Crystal  Space group  System  Method  Remark  Result
gallium mononitride  F-43m  Ge on Ga's site at the intrinsic stacking fault on (111), charge +1  r2SCAN  -  Bader charge of Ge at the site nearest the fault plane 2.07 e; nearest-neighbor distance of Ge on the site nearest the fault plane 1.882 Å; net atomic charge of Ge from Bader analysis, far from the fault 2.05 e; Ge nearest-neighbour distance far from the fault plane 1.883 Å
diamond-cubic Ge  Fd-3m  N on Ge's site next to interstitial O, at the measured lattice, charge +1  r2SCAN  -  2-atom average of the Ge net atomic charge (Bader) at 4.1 Å from the defect center -0.01 e; 2-atom average of the Ge net atomic charge (Bader) at 4.6 Å from the defect center -0.01 e; Ge Bader charge (one atom, 5.1 Å from the defect center) -0.01 e
rutile germanium(IV) oxide  P42/mnm  N_O–V_O complex, charge -1, atom: Ge with 1 N at 1.80 Å and 4 O at 1.82 to 1.90 Å, 1.8 Å from the defect  r2SCAN  -  ground-state q_Bader(Ge) 2.38 e; change in Ge Bader charge relative to the perfect crystal -0.20 e
silicon (100) surface in the 2×1 reconstruction with one hydrogen atom bonded to each dimer atom  -  Ge atom (in Cl3Ge; bonded to 3 Cl, and to Si of the surface) of reacted GeCl4 (split into Cl3Ge (on Si) and Cl (on Si)), coverage 0.85 per nm²  r2SCAN on r2SCAN+rVV10 geometries  other products may be lower  ground-state partial charge on Ge from Bader analysis 1.21 e; q_Bader(Ge) with the core hole (hole charge included) 1.17 e; adsorbate Bader electron gain in the core-hole state (overstates charge transfer) 0.50
α-cristobalite SiO2(101) with 4.9 single silanols per nm²  -  Ge atom (bonded to 2 H, and to O of the surface) of intact adsorbed GeH2, coverage 0.61 per nm²  r2SCAN on r2SCAN+rVV10 geometries  at best metastable, as a reacted form is lower  ground-state partial charge on Ge from Bader analysis 0.75 e; q_Bader(Ge) with the core hole (hole charge included) 1.08 e; adsorbate Bader electron gain in the core-hole state (overstates charge transfer) 0.25
gaseous tetramethoxygermane (Ge(OMe)4)  -  Ge atom (bonded to 4 O), isolated molecule  r2SCAN on r2SCAN+rVV10 geometries  -  ground-state partial charge on Ge from Bader analysis 2.44 e; q_Bader(Ge) with the core hole (hole charge included) 2.71 e
pristine Si0.5Ge0.5(100) with buckled dimers in a p(2×2) arrangement  -  surface Ge atom (bonded to 2 Si and Ge, and to Si of the adsorbate; 0.5 Å below the adsorbate-free surface's top heavy atom) beside reacted SiH2I2 (split into H2ISi (on Ge and Si) and I (on Si)), coverage 0.82 per nm²  r2SCAN on r2SCAN+rVV10 geometries  one random arrangement of the alloy; other products may be lower  ground-state partial charge on Ge from Bader analysis -0.24 e; q_Bader(Ge) with the core hole (hole charge included) -0.89 e
BN  F-43m  Ge on N's site at the intrinsic stacking fault on (111), charge -1  r2SCAN  -  Bader charge of Ge at the site nearest the fault plane 0.36 e; nearest-neighbor distance of Ge on the site nearest the fault plane 1.813 Å; net atomic charge of Ge from Bader analysis, far from the fault 0.37 e; Ge nearest-neighbour distance far from the fault plane 1.807 Å